Calculated properties

| Crystal | Space group | Method | Mean interatomic distance between nitrogen and its 6 nearest neighbouring atoms [angstrom] | Mean interatomic distance between phosphorus and its 6 nearest neighbouring atoms [angstrom] |
|---|---|---|---|---|
| Sc₆In₃PN₂ | C2/m, monoclinic | r²SCAN | 2.262 | 2.495 |